Calculations on TaWB2 (tantalum tungsten boride) in I-4m2 with r²SCAN yield a phonon-limited resistivity at 300 K along the best direction in r2SCAN of 13.89 μΩ cm, a ratio of the highest to the lowest resistivity by direction in r2SCAN of 1.43, a phonon-limited resistivity at 77 K by Ziman's formula in r2SCAN of 1.74 μΩ cm, a rise of the phonon-limited resistivity with temperature at 300 K in r2SCAN of 0.420 % per K, a Drude lifetime of the electrons at 300 K in r2SCAN of 12.1 fs and a plasma energy in r2SCAN of 5.13 eV.
Calculations on Nb2PdTe6 (niobium palladium telluride) in C2/m with r²SCAN yield a calculated band gap of 0.00 eV.
With Boltzmann equation in the hybrid HSE06, we obtain for Al6Tl8Si6O24ClF in P23 (temperature: 300) a mean lattice thermal conductivity at 300 K by the Boltzmann equation in HSE06 of 1.18 W/(m K), a lattice thermal conductivity in its worst direction at 300 K by the Boltzmann equation in HSE06 of 1.18 W/(m K), a ratio of the best direction's lattice thermal conductivity to the worst's at 300 K by the Boltzmann equation in HSE06 of 1.00, a mean width of the phonons, as a share of their frequency, in HSE06 at 300 K of 7.6 % and a share of the lattice thermal conductivity that is tunnelling between modes in HSE06 at 300 K of 52 %.
Calculations on Ti2CuB3 (titanium copper boride) in Cmcm with a learned potential, quasi-harmonic to first order, on a structure that the potential relaxed and DFT didn't yield a thermal expansion along c at 300 K by a learned potential of 4.7 10⁻⁶/K.